{"compound": "trigonal Ti4Ta5C8F2", "space_group": "P-3m1", "method": "r2SCAN+rVV10", "theoretical density [g/cm3]": 9.60, "decomposition energy (negative if stable) [meV per atom]": 28, "cohesive energy E_c [eV/atom]": 7.82, "density of states at the Fermi level [per eV per atom]": 0.28}